Ti6TlInN2 [P4/mmm]
functional: PET-OMAD-S (machine-learned potential)
volume: 14 Å³/atom